DFT results

Calculations on the Ge<sub>Si</sub>–O<sub>i</sub> complex in alpha-quartz silicon dioxide (No. 154) (charge -2, atom: Si with 5 O at 1.67 to 1.78 Å, 1.6 Å from the defect) with r2SCAN yield a net Bader charge on Si in the ground state of 3.24 e and a shift in the QTAIM atomic charge of Si from its value in the defect-free crystal of -0.02 e.
Calculations on a surface Si atom (bonded to 3 Si, and to Br of the adsorbate; 0.3 Å below the adsorbate-free surface's top heavy atom) beside reacted HBr (split into Br (on Si) and H (on Si)) on bare (100)-oriented silicon surface with asymmetric dimers in a primitive (2×2) pattern (surface coverage 0.85 nm⁻²) with r2SCAN on r2SCAN+rVV10 geometries (remark: other products may be lower) yield a Si Bader charge (ground state) of 0.57 e and a Q<sub>Bader</sub> of Si (final state, incl. core-hole charge) of -0.73 e.